* PtMo2N3 (platinum molybdenum nitride) (P-6m2), (10-10) surface: DFT (r2SCAN) surface energy 2.41 J/m²
* TiNbMoN3 (titanium niobium molybdenum nitride) (R3), (11-23) surface: DFT (r2SCAN) surface energy 3.02 J/m²
* HfBi2 (Pnnm), (010) surface: r2SCAN+rVV10 surface energy 0.91 J/m²
* Ti3W10C13 (titanium tungsten carbide) (R-3m), (01-15) surface: DFT (r2SCAN) surface energy 3.53 J/m²
* ZrMnGe (Pnma), (112) surface: DFT (r2SCAN) surface energy 1.75 J/m²
* intermetallic Ti2Pt2PbSn(103) surface (P-4m2): r2SCAN+rVV10 (remark: may be polar) surface energy 2.05 J/m²
* TlCd2O2(BO3) (P2/m), (001) surface: DFT (r2SCAN) surface energy 1.11 J/m²
* KY4Ge5 (potassium yttrium germanide) (Cmcm), (010) surface: DFT-PBEsol surface energy 0.09 J/m²
* Ta2BC(111) surface (Cmcm): DFT-PBEsol surface energy 2.56 J/m²
* Ba3SrZr4O11Te (P4/nmm), (001) surface: DFT (r2SCAN) surface energy 0.59 J/m²
* Zn2Sn2AsP3(31-1) surface (C2): DFT (r2SCAN) (remark: may be polar) surface energy 0.90 J/m²
* Li3CuHgZnSnSiS8(101) surface (P2): DFT (r2SCAN) surface energy 0.57 J/m²
* intermetallic CoBe(100) surface (Pm-3m), spin-unpolarized: DFT (r2SCAN) surface energy 2.94 J/m²
* half-Heusler ZrPtSn(111) surface: DFT (r2SCAN) surface energy 1.71 J/m²
* Cd2Sn2Sb3As (C2), (110) surface: r2SCAN+rVV10 surface energy 0.61 J/m²
* AgAl3Sb2Te2 (P-4m2), (001) surface: r2SCAN+rVV10 (remark: may be polar) surface energy 0.92 J/m²